First-principles data

With MGGAC, we obtain for HfMnF6 [Fm-3m, no. 225] a total magnetic moment per atom of 0.63 Bohr magnetons per atom.
Calculations on SnCu2SiO6 [Pmm2, no. 25] (on the lattice of Cu2SnGeO6) with rVV10 yield a total magnetic moment per atom of 0.20 Bohr magnetons per atom.
With r²SCAN+rVV10, we obtain for Fe2Pb2OS2F2 [I4/mmm, no. 139] a total magnetic moment per atom of 0.89 Bohr magnetons per atom.
Calculations on PtPdFe2Mn2 [P2/m, no. 10] (on the lattice of Mn2Fe2PdNi) with vdW-DF-cx yield a total magnetic moment per atom of 2.10 Bohr magnetons per atom.
Calculations on K2MoF5 [P4/mmm] with DSH (remark: not the ground state) yield a total magnetic moment per atom of 0.38 Bohr magnetons per atom.
Calculations on MnAgO2 [C2/m, no. 12] (+2% biaxial strain in the (100) plane, other dimensions held) with optB86b-vdW+SOC (remark: not the ground state) yield a total magnetic moment per atom of 1.00 Bohr magnetons per atom.
Calculations on In6TiZrSc4 [I4/mmm, no. 139] with r2SCAN (remark: doubtful: two programs disagree under PBEsol) yield a total magnetic moment per atom of 0.28 Bohr magnetons per atom.
Calculations on FeIr3 [P2/m] with r2SCAN yield a total magnetic moment per atom of 0.00 Bohr magnetons per atom.